Calculated properties

mBEEF run on Nb4Sn3(101) (I4/mmm, #139), thickness t = 10.6 Å finished: electron work function = 3.75 eV
r²SCAN run on VMoC (Pca21, #29), S_C, 1-in-8 replacement finished: substitutional energy = 1.27 eV
r²SCAN run on K2NiCl4 (I4/mmm) finished: formation energy = -1.72 eV per atom
r²SCAN run on Mg6La2Si3 (P31m, #157) finished: electronic DOS in a window of about ±0.4 eV centered on the Fermi energy = 0.192 states/eV per atom
r²SCAN+D3(BJ)-ATM run on alpha-PbO2-type CaCl2, Bi_Ca, 1-in-8 replacement finished: total spin magnetic moment of the cell = 1 Bohr magnetons, largest on-site spin moment = 0.431 Bohr magnetons
r²SCAN run on Ta6Ni7(10-11) (R-3m, #166), thickness t = 8.2 Å finished: electronic DOS in a window of about ±0.2 eV centered on the Fermi energy = 1.006 states/eV per atom
HSE06+D3(BJ) run on ordered WTe0.75S1.25 (Pm, #6) finished: electronic DOS in a window of about ±0.4 eV centered on the Fermi energy = 0.144 states/eV per atom, ΔE_mix vs. Pmn21 WTe2 and Pmn21 WS2 = -20.58 meV per atom
GGA-PBEsol run on Ir2Co5(11-20) (R-3m, #166), thickness t = 6.5 Å finished: E_surf = 2.84 J/m²